## (3-dimethylaminopropyl)dimethylindium adsorbed on amorphous InGaZnO4 with 6.9 OH per nm², molecular adsorbate, areal density 0.86 nm⁻²
rev-vdW-DF2//r²SCAN+rVV10 results
remark: not checked against measurements; partly dissociated, with a bond stretched by over 18%; one small patch, and a learned potential made the glass; the surface is metastable, as it has a lower form; a bond of the surface opens
binding energy to the surface (negative if bound): -0.97 eV

## cyclo[CH<sub>2</sub>CH<sub>2</sub>CH<sub>2</sub>CHCHCH] adsorbed on Si-terminated C54-TiSi<sub>2</sub>(111)
rev-vdW-DF2 results
d(C_ads–Si_surf), shortest: 1.95 Å
maximum C–C bond distance in the adsorbate: 1.53 Å